Computed values

Crystal, Symmetry, System, Functional, Result
rhombohedral ordered In₀.₄Al₀.₆N, R3̄m, uniaxial strain ε = +1% along [112̄0], r2SCAN, lowest zone-center optical phonon frequency (negative if imaginary) 89.54 cm^-1; average lattice thermal conductivity at room temperature 10.54 W/(m·K); 300 K lattice thermal conductivity (LTC) transverse to the c axis 11.65 W/(m·K); c-axis κ_lat at room temperature 8.328 W/(m·K); orientation-averaged phonon thermal conductivity at room temperature for isotopically pure material 10.55 W/(m·K)
Sn3Si2C3, Fmm2, -, PET-MAD-S 1.6 (machine-learned potential), lowest zone-center optical phonon frequency (negative if imaginary) -144.3 cm^-1